Computed values

Compound	Space group	Theory	Remark	Result	measured
HfZrTi₆Pd₈In₄Sb₄	C2	MACE-MPA-0+D3(BJ) (machine-learned potential)	-	G_VRH 37.84 GPa; Hill-averaged Young's modulus 102.7 GPa; highest Gamma-point phonon wavenumber of the calculated cell 235.3 1/cm; energy of mixing ΔE_mix (reference states: ZrTi₃Pd₄In₂Sb₂ and HfTi₃Pd₄In₂Sb₂, both in space group C2) -0.047 meV atom⁻¹; ν_VRH 0.356; polycrystalline P-wave velocity 4.512 km/s	-
SnSi₈C	Cm	PBEsol	-	G_VRH 57.05 GPa; Hill-averaged Young's modulus 142.6 GPa; ν_VRH 0.249; Vickers hardness (empirical model) 8.615 GPa; polycrystalline P-wave velocity 7.392 km/s; S-wave velocity of the polycrystalline material 4.272 km/s	-
Au₂Sn₂Sb	Cmc2₁	PET-OMAD-S (machine-learned potential)	-	G_VRH 15.18 GPa; Hill-averaged Young's modulus 42.01 GPa; ν_VRH 0.384; polycrystalline P-wave velocity 2.905 km/s; S-wave velocity of the polycrystalline material 1.262 km/s; Debye temperature ΘD from the average sound velocity 142.8 K	-
Bi₂Se₃	Cm	GFN1-xTB (tight binding)	-	G_VRH 12.36 GPa; Hill-averaged Young's modulus 33.75 GPa; ν_VRH 0.365	Bi2Se3 (R-3m): Young's modulus = 110.2 GPa (Se-deficient, Bi-rich, c-axis-oriented film on InP(111), nanoindentation)
InGa₃P₃Sb	P3m1	PBEsol	-	G_VRH 35.85 GPa; Hill-averaged Young's modulus 91.27 GPa; single-crystal elastic constant C11 116.0 GPa; single-crystal elastic constant C12 48.53 GPa; single-crystal elastic constant C13 32.00 GPa; single-crystal elastic constant C33 146.4 GPa	-
La₆RhTe₂	P6̄2m	PET-OMat-S (machine-learned potential)	-	G_VRH 23.73 GPa; Hill-averaged Young's modulus 60.39 GPa; single-crystal elastic constant C11 73.15 GPa; single-crystal elastic constant C12 29.49 GPa; single-crystal elastic constant C13 30.64 GPa; single-crystal elastic constant C33 70.45 GPa	-
Fe₂Al	I4₁/amd	MEAM (force field)	doubtful: the cell is unstable against strain in DFT	G_VRH 36.03 GPa; Hill-averaged Young's modulus 99.53 GPa; single-crystal elastic constant C11 156.0 GPa; single-crystal elastic constant C12 136.4 GPa; single-crystal elastic constant C13 123.5 GPa; single-crystal elastic constant C33 178.2 GPa	-
K₂CeAg₂S₄	C2/m	PET-OMat-S (machine-learned potential)	-	G_VRH 16.86 GPa; Hill-averaged Young's modulus 43.43 GPa; highest Gamma-point phonon wavenumber of the calculated cell 263.3 1/cm; ν_VRH 0.288; polycrystalline P-wave velocity 3.699 km/s; S-wave velocity of the polycrystalline material 2.020 km/s	-
Hg₆ZnCdTe₈	P1	PET-MAD-S 1.6+D3(BJ) (machine-learned potential)	-	G_VRH 12.48 GPa; Hill-averaged Young's modulus 34.10 GPa; highest Gamma-point phonon wavenumber of the calculated cell 171.8 1/cm; energy of mixing ΔE_mix (reference states: Hg₃ZnTe₄ and Hg₃CdTe₄, both in space group Pc) 0.220 meV atom⁻¹; ν_VRH 0.366; polycrystalline P-wave velocity 2.831 km/s	-
Mn2Fe3	C2/m	MEAM (force field)	-	G_VRH 72.49 GPa; Hill-averaged Young's modulus 188.4 GPa; ν_VRH 0.300; polycrystalline P-wave velocity 5.730 km/s; S-wave velocity of the polycrystalline material 3.065 km/s; Debye temperature ΘD from the average sound velocity 445.9 K	-
Cu4ZnCdSn2S8	C2	PET-MAD-S 1.6 (machine-learned potential)	-	G_VRH 25.65 GPa; Hill-averaged Young's modulus 68.58 GPa; highest Gamma-point phonon wavenumber of the calculated cell 329.1 1/cm; energy of mixing ΔE_mix (reference states: Cu₂ZnSnS₄ and Cu₂CdSnS₄, both in space group I4̄) 3.777 meV atom⁻¹; ν_VRH 0.337; polycrystalline P-wave velocity 4.721 km/s	-
Zr4SeS7	R3m	PBEsol	-	G_VRH 27.90 GPa; Hill-averaged Young's modulus 68.43 GPa; highest Gamma-point phonon wavenumber of the calculated cell 325.8 1/cm; energy of mixing ΔE_mix (reference states: ZrS₂ and ZrSe₂, both in space group Fd3̄m) 0.034 meV atom⁻¹; ν_VRH 0.226; polycrystalline P-wave velocity 4.422 km/s	-
CuGa₂AsTe₂	F222	PBEsol	doubtful: it relaxed to a cell whose proportions differ from the given one's by over 8%	G_VRH 29.33 GPa; Hill-averaged Young's modulus 75.70 GPa; single-crystal elastic constant C11 103.3 GPa; single-crystal elastic constant C12 29.83 GPa; single-crystal elastic constant C13 47.18 GPa; single-crystal elastic constant C33 87.23 GPa	-
TaNbAs₄	P1	PBEsol	-	G_VRH 101.2 GPa; Hill-averaged Young's modulus 245.5 GPa; ν_VRH 0.213; polycrystalline P-wave velocity 5.558 km/s; S-wave velocity of the polycrystalline material 3.357 km/s; Debye temperature ΘD from the average sound velocity 424.2 K	-
Ca₄BiAsO	Cmcm	SevenNet-l3i5+D3(BJ) (machine-learned potential)	-	G_VRH 18.34 GPa; Hill-averaged Young's modulus 49.24 GPa; highest Gamma-point phonon wavenumber of the calculated cell 407.1 1/cm; energy of mixing ΔE_mix (reference states: Ca₄Bi₂O and Ca₄As₂O, both in space group I4/mmm) 23.14 meV atom⁻¹; ν_VRH 0.342; polycrystalline P-wave velocity 4.127 km/s	-
SnGe₂Se₂Te	P3m1	PBEsol	-	G_VRH 28.61 GPa; Hill-averaged Young's modulus 71.09 GPa; single-crystal elastic constant C11 102.6 GPa; single-crystal elastic constant C12 22.99 GPa	-